Simulation summary

According to LAK on r2SCAN geometries, an O atom (bonded to 2 In and 2 Ga; 2.75 Å from the defect) at an O vacancy holding two H (charge +2; as one H on metal and a hydroxyl; the missing O was bonded to 3 In and 1 Zn; nearest metals In at 2.0 Å, In at 2.3 Å, In at 2.4 Å, Zn at 2.4 Å and Zn at 3.0 Å) in amorphous-phase InGaZnO4 (remark: such values missed their lab check; a learned potential made the glass) has a ¹⁷O quadrupolar coupling constant C_Q of 1.78 MHz.